Simulation summary

| compound | system | functional | mean Born effective charge on Ce atoms [e] | mean Born effective charge on Hf atoms [e] | mean Born effective charge on Zr atoms [e] | mean Born effective charge on O atoms [e] |
|---|---|---|---|---|---|---|
| polar orthorhombic (Pca21) Hf0.5Zr0.5O2 with Ce on 9.38% of the cation sites | stress-free, one quasi-random Zr15Hf14Ce3O64 cell | r2SCAN+rVV10 | 5.51 | 5.29 | 5.38 | -2.68 |